Calculated properties

[PBE0-D3(BJ)/SMD//B3LYP-D4] Si-Si bond cleavage in Si(OH)₃-SiH₂PH₂ by OH⁻ in aqueous solution (P-doped Si cluster model), explicit solvation by 3 further H2O, 1 mol dm⁻³ etchant, by an associative mechanism (remark: this method missed its lab check): Gibbs free energy of the reactant complex relative to the separated reactants at 25 °C = -20.0 kJ/mol, relative Gibbs energy of TS1 (Si-O bond forming and H transfer, 25 °C, separated reactants taken as zero) = 39.8 kJ/mol, relative Gibbs energy of intermediate 1 (adduct, 25 °C, separated reactants = 0) = 19.3 kJ/mol, free energy of intermediate 2, with the bond cleaved and a new group on the centre, relative to the isolated reactants at 25 °C = -21.7 kJ/mol, ΔG‡ for H transfer via TS3 measured from the separated reactants at 25 °C = -12.7 kJ/mol, Gibbs energy ΔG of the post-reactive complex relative to the reactants at infinite separation (25 °C) = -99.1 kJ/mol
[ωB97M-V/C-PCM//B3LYP-D4] the aqueous cleavage of the Si-O bond of Si(OH)2F-OSiH3 (a cluster model of SiO2) by F⁻, no further explicit waters, etchant at 1 mol/L, associative path (remark: this method missed its lab check; with so few waters the separated reactants lie too high, so the etchant seems too reactive): Gibbs free energy of the reactant complex relative to the separated reactants at 25 °C = -49.2 kJ/mol, relative Gibbs energy of TS1 (Si-F formation, 25 °C, separated reactants taken as zero) = -31.6 kJ/mol, free energy of the adduct intermediate relative to the isolated reactants at 25 °C = -75.8 kJ/mol, Gibbs energy of the Si–O cleavage transition state (TS2) at 25 °C measured from the reactants at infinite separation = -8.1 kJ/mol, Gibbs energy ΔG of the post-reactive complex relative to the reactants at infinite separation (25 °C) = -36.0 kJ/mol
[DLPNO-CCSD(T)/CBS//B3LYP-D4 plus ωB97M-V/SMD solvation] Si–H bond cleavage by H2O in the SiH(GeH₃)(OH)–H cluster model of SiGe in aqueous solution, in neat water with 3 additional explicit waters, associative route (remark: this method missed its lab check): Gibbs free energy of the reactant complex relative to the separated reactants at 25 °C = 18.1 kJ/mol, first transition-state Gibbs energy referenced to infinitely separated reactants (silicon–oxygen bond formation and 2 hydrogen transfers, 25 °C) = 97.7 kJ/mol, free energy of the adduct intermediate relative to the isolated reactants at 25 °C = 91.8 kJ/mol, G(TS2) − G(separated reactants) for the Si–H bond-breaking and H-transfer step at 25 °C = 116.6 kJ/mol, Gibbs energy ΔG of the post-reactive complex relative to the reactants at infinite separation (25 °C) = -68.5 kJ/mol
[r2SCAN-D4/SMD//B3LYP-D4] Si etch reaction in which OH⁻(aq) accompanied by N(CH₃)₄⁺(aq) cleaves the Si-Si bond of the model cluster SiH₂F-SiH₃, associative mechanism, 3 additional explicit waters, preformed etchant complex at 1 mol/L (remark: this method missed its lab check): Gibbs free energy of the reactant complex relative to the separated reactants at 25 °C = 28.4 kJ/mol, free energy of the adduct intermediate relative to the isolated reactants at 25 °C = -17.5 kJ/mol, ΔG(TS2) vs. separated reactants (Si-Si breaks, H transfer, 25 °C) = 8.2 kJ/mol, Gibbs energy ΔG of the post-reactive complex relative to the reactants at infinite separation (25 °C) = -122.2 kJ/mol
[PBE0-D3(BJ)/SMD//B3LYP-D4] HF₂⁻-mediated Si–Ge bond scission in the SiGe model cluster SiH₂(GeH₃)-GeH₃ in water, without additional explicit water molecules, etchant 1 mol L⁻¹, associative route (remark: this method missed its lab check; with so few waters the separated reactants lie too high, so the etchant seems too reactive): Gibbs free energy of the reactant complex relative to the separated reactants at 25 °C = 26.3 kJ/mol, relative Gibbs energy of TS1 (Si-F formation, 25 °C, separated reactants taken as zero) = 69.9 kJ/mol, relative Gibbs energy of intermediate 1 (adduct, 25 °C, separated reactants = 0) = 57.5 kJ/mol, Gibbs energy of the Si–Ge cleavage transition state (TS2) at 25 °C measured from the reactants at infinite separation = 71.3 kJ/mol, free energy of intermediate 2, with the bond cleaved and a new group on the centre, relative to the isolated reactants at 25 °C = 62.3 kJ/mol, ΔG‡ for H transfer via TS3 measured from the separated reactants at 25 °C = 67.0 kJ/mol
[DLPNO-CCSD(T)/CBS//B3LYP-D4 plus ωB97M-V/SMD solvation] the aqueous cleavage of the Si-O bond of SiF3-OSiH3 (a cluster model of SiO2) by OH⁻, 2 further explicit waters, etchant at 1 mol/L, associative path (remark: this method missed its lab check): Gibbs free energy of the reactant complex relative to the separated reactants at 25 °C = 32.5 kJ/mol, relative Gibbs energy of intermediate 1 (adduct, 25 °C, separated reactants = 0) = -84.4 kJ/mol, Gibbs energy at 25 °C of the second transition state, where the silicon–oxygen bond forms, referenced to infinitely separated reactants = -49.8 kJ/mol, G(INT2, adduct) − G(separated reactants) at 25 °C = -48.1 kJ/mol, G_rel of TS3 (breaking Si···O bond, 2 H transfers, zero at separated reactants, 25 °C) = 1.0 kJ/mol, Gibbs energy ΔG of the post-reactive complex relative to the reactants at infinite separation (25 °C) = -81.9 kJ/mol
[LC-ωPBE-D3(BJ)/SMD//B3LYP-D4] aqueous reaction of the H₂F₃⁻ ion with BF₂-OSi(OH)₃ (a model cluster for borosilicate glass) that breaks the B–O bond, explicit solvation by 3 further H2O, 1 mol dm⁻³ etchant, by an associative mechanism (remark: this method missed its lab check): Gibbs free energy of the reactant complex relative to the separated reactants at 25 °C = 10.4 kJ/mol, relative Gibbs energy of intermediate 1 (adduct, 25 °C, separated reactants = 0) = -37.5 kJ/mol, G(INT2, adduct) − G(separated reactants) at 25 °C = -19.6 kJ/mol, Gibbs energy of the third transition state relative to the separated reactants (B-F forms and B-O breaks, 25 °C) = 30.5 kJ/mol, Gibbs energy ΔG of the post-reactive complex relative to the reactants at infinite separation (25 °C) = -70.4 kJ/mol
[PBE0-D3(BJ)/SMD//B3LYP-D4] Si–Si bond of the Si cluster SiH(SiH₃)₂–SiH₃ oxidized by aqueous H₂O₂ in the presence of H₃O⁺, extra explicit H2O: 3, etchant: 1 M and preassociated, oxidation: single-step (remark: this method missed its lab check): Gibbs free energy of the reactant complex relative to the separated reactants at 25 °C = 24.3 kJ/mol, ΔGTS relative to separated reactants, 2 Si-O bond formations, Si-Si scission, O-O scission and transfer of 3 H, 25 °C = 127.1 kJ/mol
[ωB97M-V/SMD//B3LYP-D4] the aqueous cleavage of the Si-C bond of SiF3-C≡CH (a cluster model of a low-k film, as made or after a plasma) by OH⁻, 3 further explicit waters, etchant at 1 mol/L, associative path (remark: this method missed its lab check): Gibbs free energy of the reactant complex relative to the separated reactants at 25 °C = 28.1 kJ/mol, relative Gibbs energy of intermediate 1 (adduct, 25 °C, separated reactants = 0) = -89.2 kJ/mol, Gibbs energy of the second transition state relative to the separated reactants (Si-C breaks, 25 °C) = -5.1 kJ/mol, free energy of intermediate 2, with the bond cleaved and a new group on the centre, relative to the isolated reactants at 25 °C = -16.4 kJ/mol, Gibbs energy ΔG of the post-reactive complex relative to the reactants at infinite separation (25 °C) = -145.2 kJ/mol
[ωB97M-V/C-PCM//B3LYP-D4] aqueous oxidation of the Si-H bond of SiH2(CH3)-H (a cluster model of hydrogen-rich SiC or SiCO) by HO2⁻, extra explicit H2O: 3, etchant: 1 mol/L, reaction type: multistep oxidation (remark: this method missed its lab check): Gibbs free energy of the reactant complex relative to the separated reactants at 25 °C = 27.4 kJ/mol, relative Gibbs energy of TS1 (Si-O formation, 25 °C, separated reactants taken as zero) = 35.2 kJ/mol, free energy of the adduct intermediate relative to the isolated reactants at 25 °C = 25.4 kJ/mol, G_rel of TS2 (H–O formation + Si–H scission + O–O scission + H transfer, 25 °C, zero at isolated reactants) = 81.1 kJ/mol, Gibbs energy ΔG of the post-reactive complex relative to the reactants at infinite separation (25 °C) = -427.1 kJ/mol
[ωB97M-V/SMD//B3LYP-D4] HF₂⁻-mediated Sn–O bond scission in the SnO₂ model cluster Sn(OH)₂F-OSn(OH)₃ in water, pathway with the entering group first bound to the metal, at 1 M etchant with 3 more explicit waters (remark: this method missed its lab check; includes the metal's uptake of water; the metal may hold too few waters; forms with a further bridge, which can be much lower, were left out): Gibbs free energy of the reactant complex relative to the separated reactants at 25 °C = -104.9 kJ/mol, relative Gibbs energy of TS1 (Sn-F bond forming and H transfer, 25 °C, separated reactants taken as zero) = -87.2 kJ/mol, relative Gibbs energy of intermediate 1 (bond intact, new group other than H2O on the metal center, 25 °C, separated reactants = 0) = -133.7 kJ/mol, Gibbs free energy of TS2 (Sn–F bond formation with H transfer) relative to the separated reactants at 25 °C = -95.2 kJ/mol, G(INT2) − G(separated reactants) at 25 °C (bond intact, new non-aqua ligand on the metal) = -174.9 kJ/mol, Gibbs energy of the third transition state relative to the separated reactants (Sn-O forms and Sn-O breaks, 25 °C) = -97.5 kJ/mol
[PBE0-D3(BJ)/SMD//B3LYP-D4] H₃PO₄-assisted hydrolysis of the Si–N bond in the SiBN cluster model Si(NH₂)₃-NHBH₂ in aqueous solution, explicit solvation by 3 further H2O, 1 mol dm⁻³ etchant, by an associative mechanism (remark: this method missed its lab check): Gibbs free energy of the reactant complex relative to the separated reactants at 25 °C = -20.7 kJ/mol, relative Gibbs energy of TS1 (Si-O formation, 25 °C, separated reactants taken as zero) = 0.0 kJ/mol, relative Gibbs energy of intermediate 1 (adduct, 25 °C, separated reactants = 0) = -25.9 kJ/mol, ΔG(separated reactants → TS2) at 25 °C with 2 H transfers in TS2 = -24.5 kJ/mol, G(INT2, adduct) − G(separated reactants) at 25 °C = -71.7 kJ/mol, Gibbs energy of the third reaction intermediate (adduct) minus the summed Gibbs energies of the individual reactants at 25 °C = -57.2 kJ/mol
[ωB97M-V/C-PCM//B3LYP-D4] aqueous oxidation of the SiHF-Si back bond at an edge site of an H-capped Si10 cluster modelling silicon (100), by H₂O₂ with F⁻, multi-step oxidation pathway, 3 extra explicit waters, 1 mol L⁻¹ pre-associated etchant (remark: this method missed its lab check): Gibbs free energy of the reactant complex relative to the separated reactants at 25 °C = 16.5 kJ/mol, relative Gibbs energy of intermediate 1 (adduct, 25 °C, separated reactants = 0) = 16.2 kJ/mol, ΔG(separated reactants → TS2) at 25 °C with 2 H transfers in TS2 = 29.2 kJ/mol, G(INT2, adduct) − G(separated reactants) at 25 °C = 14.8 kJ/mol, Gibbs energy of the third transition state relative to the separated reactants (2 Si-O bonds form, Si-Si breaks and O-O breaks, 25 °C) = 58.6 kJ/mol, Gibbs energy ΔG of the post-reactive complex relative to the reactants at infinite separation (25 °C) = -507.6 kJ/mol
[ωB97M-V/C-PCM//B3LYP-D4] aqueous cleavage of the Ga-O bond of Ga(OH)2(H2O)-OSn(OH)3 (a cluster model of an oxide of In, Ga, Zn or Sn, such as IGZO or ITO) by HF with H3O⁺, via initial addition of the incoming ligand to the metal, 1 M etchant as a preformed complex, 3 added explicit waters (remark: this method missed its lab check; includes the metal's uptake of water; the metal may hold too few waters; forms with a further bridge, which can be much lower, were left out): Gibbs free energy of the reactant complex relative to the separated reactants at 25 °C = -115.2 kJ/mol, first transition-state Gibbs energy referenced to infinitely separated reactants (gallium–fluorine bond formation and 2 hydrogen transfers, 25 °C) = -99.9 kJ/mol, ΔG(INT) relative to isolated reactants (bond unbroken, new metal-bound group other than H₂O, T = 25 °C) = -153.6 kJ/mol, ΔG_TS2 (Ga-O breaking + H transfer, T = 25 °C, relative to the free reactants) = -96.0 kJ/mol, Gibbs energy ΔG of the post-reactive complex relative to the reactants at infinite separation (25 °C) = -142.7 kJ/mol
[r2SCAN-D4/SMD//B3LYP-D4] aqueous-phase hydrolysis of the Mo-O linkage by H₃O⁺ in the MoO₂(OH)-OMoO₂OH cluster representing MoO₃, 4 extra explicit H2O, [etchant] = 1 M, hydrolysis pathway (remark: this method missed its lab check; includes the metal's uptake of water; the metal may hold too few waters; forms with a further bridge, which can be much lower, were left out): Gibbs free energy of the reactant complex relative to the separated reactants at 25 °C = 13.6 kJ/mol, ΔG(separated reactants → TS) at 25 °C for Mo–O rupture = 48.4 kJ/mol, Gibbs energy ΔG of the post-reactive complex relative to the reactants at infinite separation (25 °C) = 26.8 kJ/mol
[r2SCAN-D4/SMD//B3LYP-D4] the aqueous cleavage of the Al-O bond of Al(OH)F(H2O)-OAl(OH)2(H2O) (a cluster model of Al2O3) by water, 3 further explicit waters, in pure water, hydrolysis (remark: this method missed its lab check; includes the metal's uptake of water; the metal may hold too few waters; forms with a further bridge, which can be much lower, were left out): Gibbs free energy of the reactant complex relative to the separated reactants at 25 °C = -30.4 kJ/mol, Gibbs energy ΔG of the post-reactive complex relative to the reactants at infinite separation (25 °C) = -20.4 kJ/mol
[ωB97M-V/SMD//B3LYP-D4] aqueous-phase hydrolysis of the Si-O linkage by H₃O⁺ in the SiH₂(GeH₃)-OH cluster representing SiGe, explicit solvation by 3 further H2O, 1 mol dm⁻³ etchant, by an associative mechanism (remark: this method missed its lab check; probably too high, as the hydronium must stay beside the bond): Gibbs free energy of the reactant complex relative to the separated reactants at 25 °C = 31.4 kJ/mol, free energy of the adduct intermediate relative to the isolated reactants at 25 °C = 48.1 kJ/mol, Gibbs energy ΔG of the post-reactive complex relative to the reactants at infinite separation (25 °C) = 29.9 kJ/mol
[ωB97M-V/SMD//B3LYP-D4] Ge-Si bond breaking by H2O in the water-solvated GeH₂(SiH₃)-SiH₃ cluster model of SiGe, in neat water with 6 additional explicit waters, direct route without adduct formation (remark: this method missed its lab check): Gibbs free energy of the reactant complex relative to the separated reactants at 25 °C = 19.1 kJ/mol, G(intermediate) − G(separated reactants) at 25 °C (bond broken, new group on the center) = 188.1 kJ/mol, Gibbs energy ΔG of the post-reactive complex relative to the reactants at infinite separation (25 °C) = 27.9 kJ/mol
[LC-ωPBE-D3(BJ)/SMD//B3LYP-D4] aqueous cleavage of the Si-B bond of SiH2(OH)-BH3⁻ (a cluster model of boron-doped silicon) by HF2⁻ with NH4⁺, 3 additional explicit water molecules, 1 M preassociated etchant, direct pathway without adduct formation (remark: this method missed its lab check): Gibbs free energy of the reactant complex relative to the separated reactants at 25 °C = 23.4 kJ/mol, ΔG(TS1) vs. separated reactants (H transfer, 25 °C) = 87.5 kJ/mol, relative Gibbs energy of the intermediate (bond unbroken, 25 °C, separated reactants = 0) = 39.8 kJ/mol, Gibbs energy ΔG of the post-reactive complex relative to the reactants at infinite separation (25 °C) = -84.5 kJ/mol
[PBE0-D3(BJ)/SMD//B3LYP-D4] oxidative reaction of CH3C(O)OOH with the Si–Si linkage of the silicon model cluster SiF₃–Si(OH)₃ in aqueous medium, extra explicit H2O: 3, etchant: 1 mol/L, reaction type: multistep oxidation (remark: this method missed its lab check): Gibbs free energy of the reactant complex relative to the separated reactants at 25 °C = 10.0 kJ/mol, relative Gibbs energy of TS1 (Si-O bond forming and H transfer, 25 °C, separated reactants taken as zero) = 22.8 kJ/mol, free energy of the adduct intermediate relative to the isolated reactants at 25 °C = 8.2 kJ/mol, relative Gibbs energy of TS2 at 25 °C (forming Si-O, breaking Si-Si and O-O, transferring H, separated reactants = 0) = 22.2 kJ/mol, Gibbs energy ΔG of the post-reactive complex relative to the reactants at infinite separation (25 °C) = -556.4 kJ/mol
[ωB97M-V/C-PCM//B3LYP-D4] the aqueous cleavage of the Si-Si bond of Si(SiH3)2(OH)-SiH3 (a cluster model of silicon) by OH⁻, 6 further explicit waters, etchant at 1 mol/L, associative path (remark: this method missed its lab check): Gibbs free energy of the reactant complex relative to the separated reactants at 25 °C = -17.3 kJ/mol, relative Gibbs energy of TS1 (Si-O bond forming and H transfer, 25 °C, separated reactants taken as zero) = 28.6 kJ/mol, relative Gibbs energy of intermediate 1 (adduct, 25 °C, separated reactants = 0) = 9.9 kJ/mol, Gibbs free energy ΔG at 25 °C of the second transition state, in which the Si–Si bond breaks, referenced to infinitely separated reactants = 25.5 kJ/mol, free energy of intermediate 2, with the bond cleaved and a new group on the centre, relative to the isolated reactants at 25 °C = -0.8 kJ/mol, ΔG‡ for H transfer via TS3 measured from the separated reactants at 25 °C = 2.5 kJ/mol
[PBE0-D3(BJ)/SMD//B3LYP-D4] cleavage of the Si–C bond in Si(OH)₃-CH₃, a molecular model of low-k organosilicate glass, by the HF₂⁻ ion in water, without additional explicit water molecules, etchant 1 mol L⁻¹, associative route (remark: this method missed its lab check; with so few waters the separated reactants lie too high, so the etchant seems too reactive): Gibbs free energy of the reactant complex relative to the separated reactants at 25 °C = -6.5 kJ/mol, relative Gibbs energy of TS1 (Si-F formation, 25 °C, separated reactants taken as zero) = 60.3 kJ/mol, free energy of the adduct intermediate relative to the isolated reactants at 25 °C = 33.4 kJ/mol, G_rel(TS2) at 25 °C (Si–C bond rupture and H transfer, separated reactants = 0) = 140.2 kJ/mol, Gibbs energy ΔG of the post-reactive complex relative to the reactants at infinite separation (25 °C) = -96.9 kJ/mol